Computed values

Si3Ge:N (P-4m2, [N] = 7.5×10²⁰ cm⁻³, 6.25% of Ge sites), ordered alloy, periodic array of neutral dopants, at the undoped r2SCAN lattice, a competing form, site symmetry -42m by r²SCAN (remark: not checked against measurements) → energy relative to the preferred form with site symmetry m 0.28 eV, mean NN distance dNN of N 2.039 Å, shift of N away from its nominal lattice site 0.00 Å